Co$_2$InNb$_2$ (P4/mbm) by LAK → D(E) averaged from about 0.2 eV below to about 0.2 eV above E$_F$ 0.694 states/eV per atom
NTa (P6$_3$/mmc) by LDA → D(E) averaged from about 0.2 eV below to about 0.2 eV above E$_F$ 0.184 states/eV per atom
antiperovskite InNSc$_3$, (111) in-plane biaxial strain of +2.4% by LAK → D(E) averaged from about 0.2 eV below to about 0.2 eV above E$_F$ 0.511 states/eV per atom
WPd2NiGe2 (P-4m2) by LDA → D(E) averaged from about 0.2 eV below to about 0.2 eV above E$_F$ 1.013 states/eV per atom
Mn$_2$Sn$_2$Yb (I4/mmm), constrained to the YbMn$_2$Ge$_2$ lattice by PBEsol+SOC (remark: 4f moments left out) → D(E) averaged from about 0.2 eV below to about 0.2 eV above E$_F$ 0.608 states/eV per atom, maximum local spin moment 1.977 μB, maximum absolute site-resolved orbital moment m$_{orb}$ 0.018 μB
Al$_2$GaHf$_2$W (C2/m), applied [001]–[010] shear of +4.5% by r2SCAN+SOC → D(E) averaged from about 0.2 eV below to about 0.2 eV above E$_F$ 0.558 states/eV per atom
Mn$_2$Pb$_2$Yb (I4/mmm) by PBEsol+SOC (remark: not the ground state; 4f moments left out) → D(E) averaged from about 0.2 eV below to about 0.2 eV above E$_F$ 0.817 states/eV per atom, maximum local spin moment 2.793 μB, maximum absolute site-resolved orbital moment m$_{orb}$ 0.027 μB
Nb5Cu2 (I4/mmm) by HSE → D(E) averaged from about 0.2 eV below to about 0.2 eV above E$_F$ 0.705 states/eV per atom
Al$_2$B$_2$Cr$_3$ (Cmmm), (001) in-plane biaxial strain of +2% by r²SCAN (remark: not the ground state) → D(E) averaged from about 0.2 eV below to about 0.2 eV above E$_F$ 0.375 states/eV per atom, spin polarisation near the Fermi level -55.28 %, maximum local spin moment 2.687 μB, E$_{strain}$ 10.38 meV atom⁻¹, average in-plane stress (σ$_{xx}$ + σ$_{yy}$)/2 (tensile > 0) 7.616 GPa
RuCuZn2 (Fm-3m) by r²SCAN → D(E) averaged from about 0.2 eV below to about 0.2 eV above E$_F$ 0.284 states/eV per atom, Fermi velocity averaged over the Fermi surface 6.458 10⁵ m/s, total energy with respect to the P4/mmm structure 86.74 meV atom⁻¹
Hf2NiSi2 (C2/m) by GGA-PBEsol → D(E) averaged from about 0.2 eV below to about 0.2 eV above E$_F$ 0.545 states/eV per atom, G$_H$ 90.03 GPa, E$_{VRH}$ 230.8 GPa, isotropic Poisson ratio (VRH) 0.282, polycrystalline longitudinal sound velocity 5.371 km s⁻¹, S-wave velocity of the polycrystalline material 2.961 km s⁻¹
BaSiZn$_2$ (P6$_3$/mmc), constrained to the BaLi$_2$Si lattice by GGA-PBEsol → D(E) averaged from about 0.2 eV below to about 0.2 eV above E$_F$ 0.399 states/eV per atom